DFT results

crystal	space group	case	method	remark	substitution energy [eV]
Sn4SeTe3	Cmmm	Br substituting for Se, 1 in 4	SevenNet-0 (machine-learned potential)	-	-0.44
KTlS3	Cc	N substituting for S (next to 2 S), 1 in 18	DFT-HSE06	doubtful: it includes the strain energy of another functional's geometry	2.12
rhombohedral Cd5HgSe6	R3	phosphorus atom occupying a selenium lattice site (site 3 of 4), 1 out of 12	DFT-HSE06	doubtful: it includes the strain energy of another functional's geometry	2.62
GaAlPSb	Pm	Sn substituting for Al (site 1 of 3), 1 in 12	AM05	doubtful: it includes the strain energy of another functional's geometry	1.28
tetragonal LaRhGa	P4/nmm	lead atom occupying a gallium lattice site, 1 out of 8	PET-OMAD-S (machine-learned potential)	-	0.73
trigonal AgGaP2Se6	P-31c	tin atom occupying a gallium lattice site, 1 out of 4	r²SCAN+D3(BJ)	-	0.70
TaNb2C3	C2/m	P substituting for C (site 1 of 2), 1 in 18	DFT-PBEsol	-	1.54
AlB2-type scandium diboride	P6/mmm	chlorine atom occupying a boron lattice site, 1 out of 16	DFT-r2SCAN	-	3.08